Within MACE-MPA-0 (machine-learned potential), an Al substitutional on Ga (AlGa) (next to 3 Pd, 2 Pt and 6 Ti) in Ga2PdPtTi2 [P-6m2] (site fraction 1/12) is found to have an energy of substitution of -0.13 eV. Within vdW-DF, a Ge substitutional on In (GeIn) in BaIn2Sb [P4mm] (site fraction 1/16) (remark: doubtful: it includes the strain energy of another functional's geometry) is found to have an energy of substitution of 0.66 eV. Within PBEsol, a Ga substitutional on Al (GaAl) in Ag3Al [C2/m] (site fraction 1/8) is found to have an energy of substitution of 0.25 eV. Within r²SCAN, a Mn substitutional on Nb (MnNb) in NbW3 [P4_2/mmc] (site fraction 1/8) is found to have an energy of substitution of 0.79 eV. A La substitutional on Ba (LaBa) in AlBaPdSi2 [I-4m2] (site fraction 1/5) was studied in MACE-MPA-0 (machine-learned potential), where its energy of substitution equals -1.14 eV. A Sb substitutional on In (SbIn) in copper indium telluride (CuInTe2) [I-42d] (site fraction 1/8) was studied in PET-OMat-S (machine-learned potential), where its energy of substitution equals 1.35 eV. Li substituting for Pd in L12 TiPd3 [Pm-3m] (1 in 24) was studied in PET-OMat-S (machine-learned potential), where its energy of substitution equals 0.76 eV. Ag substituting for Ru in Ta2RuCo5 [Cmmm] (1 in 4) was studied in r²SCAN, where its energy of substitution equals 1.51 eV. A Sb substitutional on Fe (SbFe) in L12 Fe3Pt [Pm-3m] (site fraction 1/24) was studied in HSE06 (remark: doubtful: the cells may differ in a second way, such as a distortion that only some of them made, so their differences needn't come from the stated change), where its energy of substitution equals -0.98 eV. Within r²SCAN, a P substitutional on Se (PSe) in Bi2Pt3Se2 [I2_13] (site fraction 1/8) is found to have an energy of substitution of 0.07 eV. Si substituting for Ge (site 1 of 2) in GeS2 [Fdd2] (1 in 12) was studied in HSE06 (remark: doubtful: it includes the strain energy of another functional's geometry), where its energy of substitution equals -0.97 eV. A P substitutional on Te (PTe) in ordered CdS0.75Te0.25 [Cm] (site fraction 1/4) was studied in SevenNet-l3i5 (machine-learned potential), where its energy of substitution equals 0.97 eV. Sc substituting for Y in beta-Y2Si2O7 [C2/m] (1 in 6) was studied in PBEsol, where its energy of substitution equals 0.41 eV. Within r²SCAN, a Sc substitutional on Ba (ScBa) in tetragonal barium titanate [P4mm] (site fraction 1/8) is found to have an energy of substitution of 0.67 eV. A Cr substitutional on Mo (CrMo) (15-fold site) in B3Mo3Ni [Cmcm] (site fraction 1/18) was studied in r²SCAN, where its energy of substitution equals 0.65 eV. A Mg substitutional on Pd (Mg_Pd) in L12 Pd3V (site fraction 1/24) was studied in LDA (remark: doubtful: it includes the strain energy of another functional's geometry), where its energy of substitution equals -0.11 eV. Within r²SCAN+D3(BJ)-ATM, a P substitutional on As (PAs) (site 2 of 2) in AsIn3N2 [P3m1] (site fraction 1/6) (remark: doubtful: it includes the strain energy of another functional's geometry) is found to have an energy of substitution of -0.27 eV. Within r²SCAN, a Se substitutional on P (SeP) (next to 4 In) in AlIn2N2P [Pm] (site fraction 1/4) is found to have an energy of substitution of -0.05 eV. A Cu substitutional on Fe (CuFe) (next to 8 Fe) in Fe9Ni2Pt [P4/mmm] (site fraction 1/18) was studied in SOGGA (remark: doubtful: it includes the strain energy of another functional's geometry), where its energy of substitution equals 0.41 eV. Within PET-OMat-S (machine-learned potential), a Ga substitutional on Al (GaAl) in double perovskite strontium aluminum tantalate [Fm-3m] (site fraction 1/4) is found to have an energy of substitution of 3.27 eV. Bi substituting for Te (next to 1 Hg and 3 Zn) in HgZn3SeTe3 [P3m1] (1 in 12) was studied in LDA (remark: doubtful: it includes the strain energy of another functional's geometry), where its energy of substitution equals 1.43 eV. Within r²SCAN+rVV10, a Pt substitutional on Co (PtCo) in Co2Si2Zr [I4/mmm] (site fraction 1/10) is found to have an energy of substitution of -0.35 eV. Within HSE06, an In substitutional on Au (InAu) (site 3 of 3) in ordered SrAu2Ga1.5Al0.5 [C222] (site fraction 1/12) is found to have an energy of substitution of 0.81 eV. Within HSE06, a Nb substitutional on Ta (NbTa) (site 1 of 2) in Mo13Ta3 [Amm2] (site fraction 1/6) is found to have an energy of substitution of 0.17 eV.